amorphous SiO2 with 4.1 OH per nm², reaction O-H* + (O)2SiH(NMe2)* → (O)3SiH* + HNMe2 (later ligand exchange; following O-H* + SiH(NMe2)3 → O-SiH(NMe2)2* + HNMe2 and then O-H* + O-SiH(NMe2)2* → (O)2SiH(NMe2)* + HNMe2; the grafted Si is bonded to two O of the surface), 1.45 nm² cell by r2SCAN+rVV10 (remark: one patch of a glass that a learned potential made) -> Bader charge of the reacting O atom at the transition state -1.58 e, Bader charge of the reacting H atom at the transition state 0.56 e, Bader charge of the reacting Si atom at the transition state 3.17 e, Bader charge of the reacting N atom at the transition state -1.44 e